Computed values

compound; space group; case; experiment; method; remark; result
SnTl2MgS4; I-42m; -; -; r²SCAN; -; formation energy -0.80 eV atom⁻¹
Fe3Al (triiron aluminide); Fm-3m; under biaxial strain of -1% in the (001) plane; unstrained Fe3Al (Fm-3m): ordered moment = 2.14 μB (for Fe, Fe I site); WC; -; "near-Fermi-level density of states (DOS, window half-width ≈ 0.2 eV) 0.982 states/eV per atom; average Fermi velocity 2.467 10⁵ m/s; degree of spin polarisation around E_F -51.83 %; maximum atom-resolved spin moment 2.424 Bohr magnetons"
Bi2BaS4; R-3m; -; -; rVV10; -; "reciprocal of the direction-averaged inverse hole effective mass 0.559 m₀; polycrystalline shear modulus in the Voigt-Reuss-Hill approximation 21.48 GPa; E_VRH 54.62 GPa; C11 81.36 GPa; C12 25.97 GPa"
YCa2S3; P-3m1; -1.5% [0001] uniaxial strain; -; r²SCAN; -; V/N 22.1 Å³/atom
Mn2PbI6; C2/m; -; -; optB88-vdW+U; -; maximum atom-resolved spin moment 4.580 Bohr magnetons
Al2Ga3P3Sb2; Imm2; under biaxial strain of -2% in the (001) plane; -; mBEEF; -; calculated lowest direct band-gap energy E_dir 0.771 eV
MoZrN; P4/nmm; -; -; BLYP; -; V/N 14.1 Å³/atom
B2NP; P-4m2; -; -; GFN1-xTB (tight binding); without LO-TO splitting; highest-frequency Γ mode without LO–TO splitting 909 cm-1
SnW2P; P4mm; -; -; LDA; -; formation energy -0.02 eV atom⁻¹
YSrF5; P-1; -; -; PET-MAD-S 1.6 (machine-learned potential); -; K_0 52 GPa
AlGaN2; R3m; under biaxial strain of -1% in the (0001) plane; -; r²SCAN; -; V/N 10.7 Å³/atom
Zn2AgMg; Cmmm; -; -; MACE-MPA-0 (machine-learned potential); -; K_0 56 GPa
InZnSr4; P4/mmm; -; -; MS0; -; near-Fermi-level density of states (DOS, window half-width ≈ 0.2 eV) 0.813 states/eV per atom
MoSi2-type AlAu2; -; -; -; r²SCAN; -; "lattice parameter a 3.337 Å; crystallographic density D_x 14.23 g/cm3; mean NN distance 2.732 Å"
InPdZr6; Pm-3; -; -; LDA; -; formation energy -0.34 eV atom⁻¹
stannite InCuZn2S4; -; -; -; LDA; -; highest Gamma-point phonon wavenumber of the calculated cell 346.3 cm-1
CaCu2SiS4; I-42m; -; -; LDA; -; V/N 18.5 Å³/atom
ZrTiPbO2; Cmcm; -; -; HSE06; -; formation energy -2.07 eV atom⁻¹
TiGe; Pnma; on the lattice of TiSi; -; GGA-PBEsol; doubtful; "λ 0.089; 300 K electron mean free path 19.96 nm"
SrPb3S4; R-3m; -; -; mBEEF; -; V/N 27.2 Å³/atom
InNb5; P4/mmm; under biaxial strain of +1.2% in the (001) plane; -; r²SCAN; -; lowest zone-center optical phonon frequency (negative if imaginary) 87.84 cm-1
NbSi2 (niobium disilicide); Cmcm; -; -; r²SCAN; without LO-TO splitting; highest-frequency Γ mode without LO–TO splitting 449 cm-1
Zn3MgS3Te; Amm2; -; -; r²SCAN; -; "reciprocal of the direction-averaged inverse hole effective mass 0.324 m₀; highest Gamma-point phonon wavenumber of the calculated cell 325.2 cm-1"
Rh4Zr4ZnMg3; I4mm; -; -; HSEsol; -; "near-Fermi-level density of states (DOS, window half-width ≈ 0.4 eV) 0.426 states/eV per atom; ΔE_mix vs. P4/nmm MgZrRh and P4/nmm ZnZrRh 1.181 meV/atom"
Bi2As2STe5; R3m; at the lattice parameters of Bi2Sb2STe5; -; r2SCAN+rVV10; -; lowest zone-center optical phonon frequency (negative if imaginary) -28.15 cm-1
PbCdSr2Te4; P2/m; -; -; r²SCAN; -; ε(0) 32.6
ScIr2Ga; Fm-3m; +1% biaxial strain in the (110) plane; -; r²SCAN; -; "near-Fermi-level density of states (DOS, window half-width ≈ 0.2 eV) 0.105 states/eV per atom; strain energy 3.454 meV/atom; average in-plane stress (tensile positive) 3.636 GPa"
Hg4C4PN7; P1; -; -; LDA; doubtful: it includes the strain energy of another functional's geometry; formation energy 0.34 eV atom⁻¹
GaHfS; P4/nmm; -; -; r2SCAN+rVV10; -; V/N 17.2 Å³/atom
IrPd7; Fm-3m; -; -; LDA; -; near-Fermi-level density of states (DOS, window half-width ≈ 0.2 eV) 1.722 states/eV per atom
BaCaIrGa; R3m; -; -; GGA-PBEsol; without LO-TO splitting; highest-frequency Γ mode without LO–TO splitting 222 cm-1
PbSn3Ge2Si2; C2; -; -; vdW-DF-C09; doubtful: it includes the strain energy of another functional's geometry; ΔE_mix vs. I212121 Sn2GeSi and I212121 Pb2GeSi 1.263 meV/atom